Task: estimate the rSCAN result for Ru4CuAl5 (P4/mmm, tetragonal).
Answer: density of states N(E) averaged over approximately EF ± 0.2 eV 0.576 states/eV per atom

Q: What does rev-vdW-DF2 give for Zr4S5Se2Te (P3m1, trigonal)?
A: The cell volume per atom is 23.9 Å3/atom.

Task: estimate the HSE06+D3(BJ) result for NbWMoS6 (P3m1) (+3% uniaxial strain along [11-20], other dimensions held).
Answer: density of states N(E) averaged over approximately EF ± 0.2 eV 0.229 states/eV per atom, energy difference ΔE with respect to the unstrained lattice 10.94 meV per atom and tension-positive uniaxial stress 6.814 GPa

Q: What does WC give for CuVF6 (R-3, rhombohedral) (remark: without LO-TO splitting)?
A: The highest phonon wavenumber at q = 0 (without LO–TO splitting) is 597 cm^-1.

Q: What does TASK give for cubic antiperovskite Sr3SiO?
A: The direction-averaged hole mass mh (harmonic mean) is 0.141 mₑ.

Q: What does TASK give for Ti3Ta2AlC2 (P3m1, trigonal)?
A: The density of states N(E) averaged over approximately EF ± 0.2 eV is 0.606 states/eV per atom.

Task: estimate the DFT-HSE06 result for chalcopyrite AgGaTe2 (P = 1 GPa).
Answer: length of lattice vector a 6.330 Å, unit cell dimension c 12.05 Å, ρ_calc 5.951 g/cc, mean nearest-neighbour distance 2.663 Å, smallest first-neighbour distance of silver 2.774 Å and longest Ag bond length in the first coordination shell 2.774 Å
In the lab, AgGaTe2 (chalcopyrite, I-42d) at ambient pressure shows a = 6.283, c = 11.94 Å and a density of 6.05 g/cm³ (X-ray).

Q: What does DFT-PBEsol give for LuWN3 (C2/m, monoclinic)?
A: The heat of formation is -1.04 eV atom⁻¹.

Q: What does DFT-PBEsol give for Cd4MgSe5 (I-4)?
A: The computed direct band gap is 0.883 eV.

Q: What does N12 give for GaIn5As3Sb3 (Pmm2, orthorhombic)?
A: The cell volume per atom is 30.3 Å3/atom.

Task: estimate the r2SCAN-L result for IrCoSi (P4/nmm, tetragonal).
Answer: heat of formation -0.34 eV atom⁻¹

Task: estimate the DFT-r2SCAN result for Sc2Rh4SnGe (P4/nmm).
Answer: bulk modulus K 178 GPa